Computed values

NiY₆Br₁₀(010) in P-1 (8.1 Å film) was studied in r2SCAN+rVV10, where its ionization energy equals 4.04 eV.

Rb₄OBr₂(100) in I4/mmm (13.5 Å film) was studied in HSE03, where its ionization energy equals 2.81 eV.

Within HSE, the (11-20) surface of Y2PtAs2 in P63mc (8.5 Å film) is found to have an ionization energy of 3.99 eV.

The (001) surface of α-cristobalite SiO2 in P41212 (7.0 Å film) was studied in SCAN+rVV10, where its ionization energy equals 8.39 eV. In the lab, SiO2 (amorphous) shows an ionisation energy of 9.4 eV.

Within GGA-PBEsol, CdLiCsTe₂(100) in I-4m2 (6.9 Å film) is found to have an ionization energy of 4.32 eV.

Ca₃N₂(10-11) in P-3m1 (14.8 Å film) was studied in DFT-LDA, where its ionization energy equals 2.56 eV.

ordered K₀.₄Li₀.₆Br(010) in C2/m (8.4 Å film) was studied in HSE, where its ionization energy equals 7.05 eV.

Within DFT-LDA, a 2D form of ordered HfS₀.₅Se₁.₅ is found to have an ionization energy of 5.90 eV.

Pb₄MgS₄Se(100) in Imm2 (8.1 Å film) was studied in r²SCAN, where its ionization energy equals 4.70 eV.

Within PBEsol+D3(BJ), Al₂GaAs₃(010) in Cmc2₁ (10.4 Å film) is found to have an ionization energy of 5.18 eV.

NaCNS(010) in Pnma (10.0 Å film) was studied in r2SCAN+D3(BJ), where its ionization energy equals 5.94 eV.

The (010) surface of Cd4SSe3 in C2/m (7.9 Å film) was studied in GGA-PBEsol, where its ionization energy equals 5.06 eV.

GaCsBr₄(100) in Pnma (12.2 Å film) was studied in HSE12, where its ionization energy equals 7.78 eV.

Within r2SCAN+D3(BJ), the (100) surface of Be2Y2SiO7 in P-421m (10.9 Å film) is found to have an ionization energy of 5.99 eV.

NbAgCs₂S₄(010) in Fddd (17.6 Å film) was studied in HSE, where its ionization energy equals 5.27 eV.

Within HSE12s, the (100) surface of RbCl3 in P-1 (22.0 Å film) (remark: doubtful: the run may have ended in a false, metastable or unconverged electronic or spin state) is found to have an ionization energy of 7.98 eV.

Within r2SCAN+D3(BJ)-ATM, the (001) surface of Sc2MoO6 in P42/mnm (4.6 Å film) is found to have an ionization energy of 4.64 eV.

Within HSE12, AuSbTe(110) in C2/c (4.2 Å film) is found to have an ionization energy of 5.01 eV.

Within r2SCAN+rVV10, the (010) surface of BeZnTe2 in Pmc21 (7.1 Å film) is found to have an ionization energy of 5.44 eV.

Substitutional Se on the S site (site 1 of 3) in a sheet of AlInS₃ (1 in 24) was studied in GAM, where its ionization energy equals 6.84 eV.

The (100) surface of Pb2CdSeTe2 in C2/m (13.0 Å film) was studied in TM, where its ionization energy equals 4.69 eV.

The (10-10) surface of Cs2ScCoBr6 in P-3m1 (19.7 Å film) was studied in r²SCAN, where its ionization energy equals 3.48 eV.

The (001) surface of NdSF in P4/nmm (6.8 Å film) was studied in r²SCAN, where its ionization energy equals 6.68 eV.

BiAgSr(110) in F-43m (7.5 Å film) was studied in r²SCAN, where its ionization energy equals 3.92 eV.